When LiAlO₂ (lithium aluminum oxide) [R3̄m] is calculated with DFT-PBE, the formation energy is -2.5 eV per atom. Experiment gives LiAlO2 (phase not stated) a formation enthalpy of -1190 kJ/mol (298 K).
We ran DFT (LDA) on ZnNTe₃ [C2/m] and found that its formation energy is 0.3 eV per atom.
We ran DFT-r2SCAN on As₂SeTe₂ [C2/m] (remark: doubtful: it includes the strain energy of another functional's geometry) and found that its formation energy is 0.0 eV per atom.
When V3GeO8 [C2] is calculated with PBE+U, the formation energy is -2.2 eV per atom.
We ran DFT-PBEsol on InAl2P2As [Imm2] and found that its formation energy is -0.4 eV per atom.
We ran DFT-PBEsol on Hf₂ZrO₆ [I4/mmm] and found that its formation energy is -3.6 eV per atom.
When SnS (tin monosulfide) [F4̄3m] is calculated with r2SCAN+rVV10, the formation energy is -0.1 eV per atom. As measured, SnS (Pnma) has a formation enthalpy of -100 kJ/mol (298 K).
When Mg₂Zn₄SSe₅ [P3m1] is calculated with MACE-MPA-0+D3(BJ) (machine-learned potential), the formation energy is -0.9 eV per atom.